* ZnTe(110) on top of SnSe(100) (Pnma): r2SCAN+rVV10 with HSE06 band edges ΔEv (ZnTe relative to SnSe) -0.611 eV, ΔEc (ZnTe relative to SnSe) 0.441 eV
* Cs2HgO2(110) on top of Si(100), lattice match 3: r2SCAN+rVV10 with HSE06 band edges ΔEv (Cs2HgO2 relative to Si) -1.58 eV, ΔEc (Cs2HgO2 relative to Si) 0.709 eV
* SrIn2O4(100) on top of InGaO3(0001): r2SCAN+rVV10 with HSE06 band edges ΔEv (SrIn2O4 relative to InGaO3) -0.0392 eV, ΔEc (SrIn2O4 relative to InGaO3) 0.152 eV
* monoclinic HfZrO4(001) [ferroelectric hafnia (100)] on top of TaON(100): r2SCAN+rVV10 with HSE06 band edges ΔEv (HfZrO4 relative to TaON) -1.43 eV, ΔEc (HfZrO4 relative to TaON) 1.21 eV
* Y2Ti2O7(110) on top of cubic CdS(110): r2SCAN+rVV10 with HSE06 band edges ΔEv (Y2Ti2O7 relative to CdS) -1.15 eV, ΔEc (Y2Ti2O7 relative to CdS) 1.24 eV
* BP(100) on top of NaScO2(10-14): r2SCAN+rVV10 with HSE06 band edges ΔEv (BP relative to NaScO2) 2.88 eV, ΔEc (BP relative to NaScO2) -0.956 eV
* BaSiN2(010) on top of SrMg2Bi2(10-11): r2SCAN+rVV10 with HSE06 band edges ΔEv (BaSiN2 relative to SrMg2Bi2) -1.45 eV, ΔEc (BaSiN2 relative to SrMg2Bi2) 2.13 eV
* CdSnP2(110) on top of GaAs(110): r2SCAN+rVV10 with HSE06 band edges ΔEv (CdSnP2 relative to GaAs) -0.350 eV, ΔEc (CdSnP2 relative to GaAs) -0.456 eV